Calculated properties

low-density amorphous form of SiO2, one N2 molecule by r²SCAN on r²SCAN+rVV10 geometries (remark: not checked against measurements; the glass is a bond-switching model) => insertion energy at the most favorable site (from the gas phase, negative when bound, median across 5 cells) -0.08 eV